Computed values

At the DD-PBE0 + transition-state theory with r2SCAN prefactors level, O-vacancy defect in an a-In-Zn-O film composition of In:Zn = 1:1 (atomic) (number of atoms: 162, sample index: 4) (remark: a learned potential made the glass; not checked against measurements; the highest saddle's energy is only estimated) shows a log10 of the defect diffusion coefficient in cm²/s at 400 °C, with the Fermi level at the CBM and trapping at charge 0 of -12.3. At the PBE0-D3(BJ)//ωB97X-D3(BJ) level, the gas-phase dissociative ionization e⁻ + SiOFBr → SiOBr + F⁺ + 2 e⁻ (remark: not checked against measurements) shows a 0 K thermochemical limit for the reaction of 23.27 eV. At the r2SCAN level, nitrogen-site carbon (CN) in β-silicon nitride (charge +1, C3 symmetry, atom: the defect's C, with 1 N and 3 Si as neighbours) shows an on-site force constant along the stiffest axis (all other atoms fixed) of 29.0 eV/Å², an intermediate principal value of the onsite force-constant tensor Φii (all other atoms clamped) of 29.0 eV/Å² and an on-site force constant along the softest direction (all other atoms fixed) of 12.3 eV/Å². According to r2SCAN, vanadium-site cobalt (Co_{V}) in divanadium nitride (P-31m, no. 162) has a QTAIM atomic charge q(Co) of 0.16 e, a Co magnetic moment of 1.50 μ_B, a defect relaxation volume of -0.9 Å3 and a shortest Co-N interatomic distance of 1.93 angstrom. At the rev-vdW-DF2 level, AlCpI2 adsorbed on Al-terminated γ-TiAl(110) (remark: this method missed its lab check; some starts fell apart, so it may be short-lived) shows an adsorption energy, with more negative values meaning stronger binding of -1.92 eV and a formation energy relative to Al(s), CH4(g), HI(g) and H2(g) of 1.96 eV. According to HSE06 on r2SCAN geometries, an O atom (bonded to 1 In and 2 Zn; 3.13 Å from the defect) at an O vacancy (charge +2; the missing O was bonded to 3 In and 1 Ga; nearest metals In at 2.2 Å, Ga at 2.2 Å, In at 2.4 Å, In at 2.9 Å and Zn at 3.5 Å) in amorphous InGaZnO4 (remark: such values missed their lab check; a learned potential made the glass) has a C_Q (e²qQ/h) of ¹⁷O of -3.38 MHz. According to HSE06-D3(BJ)//r2SCAN+rVV10, the reaction In* + 3 HCl(g) + PEt3(g) → In vacancy holding 3 H + InCl3(PEt3)(g) at a top In atom (originally bonded to 5 O) on (111)-oriented bixbyite In2O3 with a clean surface (1.78 nm^2 surface supercell) (remark: not checked against measurements; the last uptake includes an O atom's return to its site) has an overall reaction energy per removed atom of -3.22 eV. At the r2SCAN+rVV10 level, the reaction MoCp2H2 → MoH2(C5H5)* + C5H5* (MoCp2H2 = bis(cyclopentadienyl)dihydridomolybdenum) on clean copper (111) surface (simulation cell cross-section 0.88 nm²) (remark: this method missed its lab check on barriers; a higher saddle may lie on the way; the saddle covers only part of the step) shows an activation barrier from the adsorbed state of 0.92 eV and a saddle-point energy relative to the isolated reactants of -0.51 eV. At the r2SCAN level, an O atom (bonded to 3 Zn; 3.32 Å from the defect) at interstitial H (charge -1; as H on metal; nearest metals Zn at 1.7 Å, Zn at 1.7 Å, Zn at 2.6 Å, Zn at 2.6 Å and Zn at 2.7 Å) in amorphous oxide of In and Zn in the atomic ratio 1:3 (remark: not checked against measurements; a learned potential made the glass; usually not the lowest form at this charge; without the cell's charged background, about 0.2 eV higher per unit of positive charge; with the core hole its sign may differ) shows an O 1s XPS binding energy shift (initial-state approximation) referenced to the mean of all O sites in the defect-free film of -0.68 eV and an initial-state contribution to the O 1s binding energy shift, referenced to the same atom with no defect present of -0.05 eV. At the ωB97X-D3(BJ) level, the reactant-complex minimum on the gas-phase potential energy surface for the protolysis NbCl5 + HN(CH3)2 → Nb(N(CH3)2)Cl4 + HCl (S = 0) shows an entropy with respect to the infinitely separated reactants (298 K, 1 bar) of -175.9 J/(mol K) and a net Hirshfeld charge on the first reactant moiety of -0.19 e. According to HSE06-D3(BJ)//r2SCAN+rVV10 with a CCSD(T) cluster correction, the etch step (*O)Si(CH3)3 + H2O(g) → *OH + Si(CH3)3(OH)(g) (H2O breaking the last Si-O back bond) on α-cristobalite SiO2(101) surface with 4.9 single silanols/nm² (supercell cross-section 1.63 nm²) (remark: not checked against measurements) has an adsorption energy of the pre-reaction complex (negative if exothermic) of -0.61 eV, an E_rxn (non-interacting products minus non-interacting reactants) of 0.54 eV, a reaction energy ΔEr (free reactants to adsorbed products, desorption excluded) of -0.38 eV and a desorption energy of the gas-phase product of 0.92 eV. According to HSE06+D3(BJ), an S vacancy near the interface of amorphous HfO2 on monolayer WS2 (1.5 Å into the monolayer WS2 from interface 1, at a site bonded to 3 W) (remark: one site in one model) has a net magnetic moment (spin only) in charge state 0 of 0.00 μ_B and a shortest distance between W atoms on opposite sides of the vacancy, charge state 0 of 3.04 angstrom.